{"compound": "amorphous mixed oxide of indium, gallium and zinc in the atomic proportions 1:3:6", "system": "O atom (bonded to 2 Ga and 1 Zn; to 2 Ga and 2 Zn without the defect; 3.23 Å from the defect) at an O vacancy (charge +2; the missing O was bonded to 2 Ga and 2 Zn; nearest metals Zn at 2.1 Å, Ga at 2.5 Å, Zn at 2.5 Å, Ga at 3.3 Å and Ga at 3.3 Å)", "method": "LAK on r2SCAN geometries", "remark": "such values missed their lab check; a learned potential made the glass; includes a lasting rearrangement of the glass", "C_Q (e²qQ/h) of ¹⁷O [MHz]": 4.81}
{"compound": "amorphous ternary oxide containing indium and gallium in a mole ratio of 1 to 5", "system": "O atom (bonded to 1 In and 2 Ga; 2.99 Å from the defect) at an O vacancy with one H 2.9 Å away (charge -1; as H on metal; the missing O was bonded to 4 Ga; the metals nearest to the vacant site are Ga at 1.4 Å, Ga at 1.5 Å, Ga at 2.4 Å, Ga at 3.5 Å and Ga at 3.8 Å)", "method": "r2SCAN", "remark": "such values missed their lab check; a learned potential made the glass; metals trap two of the electrons, and in HSE06 such forms are almost never as stable as charge +1", "C_Q (e²qQ/h) of ¹⁷O [MHz]": 6.10, "electric field gradient asymmetry parameter": 0.44}
{"compound": "amorphous In-Ga-Zn oxide (In:Ga:Zn = 3:2:1)", "system": "O atom (bonded to 2 In and 1 Ga at 1.82 to 2.19 Å), defect-free, quenched sample 7", "method": "HSE06 on r2SCAN geometries", "remark": "such values missed their lab check; a learned potential made the glass", "C_Q (e²qQ/h) of ¹⁷O [MHz]": 3.78}
{"compound": "amorphous ternary oxide containing gallium and zinc in a mole ratio of 2 to 1", "system": "O atom (bonded to 2 Ga and 2 Zn at 1.85 to 2.24 Å), defect-free, quenched sample 5", "method": "HSE06 on r2SCAN geometries", "remark": "such values missed their lab check; a learned potential made the glass", "C_Q (e²qQ/h) of ¹⁷O [MHz]": 2.82}
{"compound": "amorphous ternary oxide containing indium and gallium in a mole ratio of 2 to 1", "system": "O atom (bonded to 3 In and 1 Ga at 2.05 to 2.25 Å), defect-free, quenched sample 8", "method": "HSE06 on r2SCAN geometries", "remark": "such values missed their lab check; a learned potential made the glass", "C_Q (e²qQ/h) of ¹⁷O [MHz]": -3.33}
{"compound": "amorphous mixed oxide of indium, gallium and zinc in the atomic proportions 2:1:3", "system": "O atom (bonded to 1 In and 3 Zn; 2.51 Å from the defect) at an O vacancy holding one H (charge -1; as H on metal; the missing O was bonded to 1 In and 2 Zn; nearest metals Zn at 1.2 Å, In at 1.8 Å, Zn at 2.0 Å, Zn at 3.2 Å and Zn at 3.3 Å)", "method": "HSE06 on r2SCAN geometries", "remark": "such values missed their lab check; a learned potential made the glass; it may ionize in a larger cell; metals trap two of the electrons, and in HSE06 such forms are almost never as stable as charge +1", "C_Q (e²qQ/h) of ¹⁷O [MHz]": 3.41}
{"compound": "amorphous ternary oxide containing gallium and zinc in a mole ratio of 5 to 1", "system": "O atom (bonded to 3 Ga; 3.34 Å from the defect) at interstitial H (charge +1; as a hydroxyl; nearest metals Ga at 2.4 Å, Zn at 2.5 Å, Zn at 2.5 Å, Ga at 2.6 Å and Ga at 2.8 Å)", "method": "r2SCAN", "remark": "such values missed their lab check; a learned potential made the glass", "C_Q (e²qQ/h) of ¹⁷O [MHz]": 3.39, "electric field gradient asymmetry parameter": 0.51}
{"compound": "amorphous In-Zn oxide (In:Zn = 1:2)", "system": "O atom (bonded to 1 In and 3 Zn; 3.17 Å from the defect) at interstitial H (charge +1; as a hydroxyl; nearest metals Zn at 2.3 Å, Zn at 2.5 Å, Zn at 2.5 Å, In at 2.6 Å and Zn at 2.7 Å)", "method": "r2SCAN", "remark": "such values missed their lab check; a learned potential made the glass", "C_Q (e²qQ/h) of ¹⁷O [MHz]": -2.38, "electric field gradient asymmetry parameter": 0.24}
{"compound": "amorphous mixed oxide of indium, gallium and zinc in the atomic proportions 2:3:1", "system": "O atom (bonded to 3 In and 1 Zn; 2.81 Å from the defect) at an O vacancy (charge +2; the missing O was bonded to 2 In, 1 Ga and 1 Zn; nearest metals In at 2.1 Å, Ga at 2.2 Å, In at 2.3 Å, Zn at 2.6 Å and In at 3.2 Å)", "method": "LAK on r2SCAN geometries", "remark": "such values missed their lab check; a learned potential made the glass", "C_Q (e²qQ/h) of ¹⁷O [MHz]": 3.66}
{"compound": "amorphous mixed oxide of indium, gallium and zinc in the atomic proportions 1:1:4", "system": "O atom (bonded to 4 Zn; 3.09 Å from the defect) at interstitial H (charge -1; as H on metal; nearest metals Zn at 1.9 Å, In at 1.9 Å, Zn at 2.2 Å, Zn at 2.5 Å and Zn at 3.2 Å)", "method": "r2SCAN", "remark": "such values missed their lab check; a learned potential made the glass; usually not the lowest form at this charge; includes a lasting rearrangement of the glass", "C_Q (e²qQ/h) of ¹⁷O [MHz]": -2.80, "electric field gradient asymmetry parameter": 0.42}
{"compound": "amorphous In-Ga oxide (In:Ga = 3:1)", "system": "O atom (bonded to 3 In; 3.55 Å from the defect) at an O vacancy holding one H (charge +1; as H on metal; the missing O was bonded to 4 In; nearest metals In at 1.9 Å, In at 2.3 Å, In at 2.6 Å, In at 2.8 Å and In at 3.3 Å)", "method": "LAK on r2SCAN geometries", "remark": "such values missed their lab check; a learned potential made the glass", "C_Q (e²qQ/h) of ¹⁷O [MHz]": 6.13}
{"compound": "amorphous In-Ga oxide (In:Ga = 1:1)", "system": "O atom (bonded to 3 Ga at 1.84 to 1.90 Å), defect-free, quenched sample 5", "method": "HSE06 on r2SCAN geometries", "remark": "such values missed their lab check; a learned potential made the glass", "C_Q (e²qQ/h) of ¹⁷O [MHz]": 5.83}
{"compound": "amorphous In-Zn oxide (In:Zn = 1:5)", "system": "O atom (bonded to 2 In and 3 Zn; 2.96 Å from the defect) at interstitial H (charge -1; as H on metal; nearest metals In at 1.8 Å, Zn at 2.7 Å, In at 2.8 Å, Zn at 2.9 Å and Zn at 2.9 Å)", "method": "r2SCAN", "remark": "such values missed their lab check; a learned potential made the glass; usually not the lowest form at this charge; includes a lasting rearrangement of the glass", "C_Q (e²qQ/h) of ¹⁷O [MHz]": 1.93, "electric field gradient asymmetry parameter": 0.27}
{"compound": "Ga2O3 in the amorphous phase", "system": "O atom (bonded to 3 Ga; 3.86 Å from the defect) at interstitial H (charge +1; as a hydroxyl; nearest metals Ga at 2.4 Å, Ga at 2.5 Å, Ga at 2.5 Å, Ga at 2.6 Å and Ga at 3.0 Å)", "method": "LAK on r2SCAN geometries", "remark": "such values missed their lab check; a learned potential made the glass; the sign means little, as η is near 1", "C_Q (e²qQ/h) of ¹⁷O [MHz]": 4.73}
{"compound": "amorphous ternary oxide containing indium and gallium in a mole ratio of 1 to 2", "system": "O atom (bonded to 4 Ga; 2.71 Å from the defect) at an O vacancy (charge 0; the missing O was bonded to 1 In and 2 Ga; nearest metals Ga at 1.6 Å, In at 1.7 Å, Ga at 1.9 Å, Ga at 3.0 Å and Ga at 3.4 Å)", "method": "r2SCAN", "remark": "such values missed their lab check; a learned potential made the glass; the sign means little, as η is near 1", "C_Q (e²qQ/h) of ¹⁷O [MHz]": -2.52, "electric field gradient asymmetry parameter": 0.96}
{"compound": "amorphous In-Zn oxide (In:Zn = 2:1)", "system": "O atom (bonded to 3 In and 1 Zn; 3.97 Å from the defect) at an O vacancy holding one H (charge +1; as H on metal; the missing O was bonded to 3 In and 1 Zn; nearest metals In at 1.9 Å, In at 2.3 Å, In at 2.3 Å, Zn at 2.7 Å and In at 3.3 Å)", "method": "HSE06 on r2SCAN geometries", "remark": "such values missed their lab check; a learned potential made the glass; the sign means little, as η is near 1", "C_Q (e²qQ/h) of ¹⁷O [MHz]": 2.13}
{"compound": "amorphous ternary oxide containing gallium and zinc in a mole ratio of 1 to 1", "system": "O atom (bonded to 1 Ga and 3 Zn; 3.28 Å from the defect) at interstitial H (charge -1; as a hydroxyl; nearest metals Zn at 2.3 Å, Zn at 2.4 Å, Ga at 2.6 Å, Zn at 2.9 Å and Ga at 2.9 Å)", "method": "r2SCAN", "remark": "such values missed their lab check; a learned potential made the glass; metals trap two of the electrons; includes a lasting rearrangement of the glass", "C_Q (e²qQ/h) of ¹⁷O [MHz]": -2.54, "electric field gradient asymmetry parameter": 0.76}